Calculated properties

At the a mean-field microkinetic model on r2SCAN+rVV10//rev-vdW-DF2 (worse than guessing on published processes) level, thermal atomic layer deposition of TiAl on the Al-terminated (110) surface of γ-TiAl with a TiF4/Al(CH3)2Cl/H2 pulse sequence (doses: 10 Pa for 2 s then 100 Pa for 10 s then 100 Pa for 10 s, with 5 s purges) (remark: this model missed its lab check; saturation is unsure, as dense layers rebuild the surface; the slab's lower magnetic state isn't used; the cycles deposit an excess of the co-reactant's metal, with solid C favoured; the co-reactant alone keeps depositing its own metal) shows a net Al growth per cycle (300 °C) of 2.3 atoms/nm² and a net Ti growth per cycle (300 °C) of 0.00 atoms/nm². According to a mean-field microkinetic model on RPBE//rev-vdW-DF2 (worse than guessing on published processes), thermal AB-cycle ALD of RuAl (A = RuH2(PF3)4, B = Al(CH3)3) on Al-terminated RuAl(100) (doses: 10 Pa for 2 s then 100 Pa for 10 s, with 5 s purges) (remark: this model missed its lab check; growth from the precursor alone may be false; no growth of RuAl; that may be false, as this functional puts deposition too far uphill) has a net Al growth per cycle (100 °C) of 0.00 atoms/nm² and a net Ru growth per cycle (100 °C) of 0.00 atoms/nm². At the a mean-field microkinetic model on r2SCAN+rVV10//rev-vdW-DF2 (worse than guessing on published processes) level, thermal ALD of CoAl on Al/Co-terminated CoAl(110) using CpCo(CO)2 followed by Al(CH3)3 (doses: 10 Pa for 2 s then 100 Pa for 10 s, with 5 s purges) (remark: this model missed its lab check; the model has no sink for the precursor's carbon, so any that stays limits growth; the slab's lower magnetic state isn't used; no growth of CoAl, with solid C favoured; that may be false, as this functional puts deposition too far uphill) shows a net Al growth per cycle (400 °C) of 0.00 atoms/nm² and a net Co growth per cycle (400 °C) of 0.00 atoms/nm². At the a mean-field microkinetic model on RPBE//rev-vdW-DF2 (worse than guessing on published processes) level, RhCl3/AlI3/H2 thermal ALD of RhAl (dosed in that order) on Al/Rh-terminated RhAl(110) (doses: 10 Pa for 2 s then 100 Pa for 10 s then 100 Pa for 10 s, with 5 s purges) (remark: this model missed its lab check; growth from the precursor alone may be false; saturation is unsure, as dense layers rebuild the surface; unlimited, CVD-like growth from an endless supply of gas, off the film's composition) shows a net Al growth per cycle (200 °C) of 3.5 atoms/nm², a net Rh growth per cycle (200 °C) of 36 atoms/nm², a net Al growth per cycle (300 °C) of 190 atoms/nm², a net Rh growth per cycle (300 °C) of 1300 atoms/nm², a net Al growth per cycle (400 °C) of 2900 atoms/nm² and a net Rh growth per cycle (400 °C) of 14000 atoms/nm².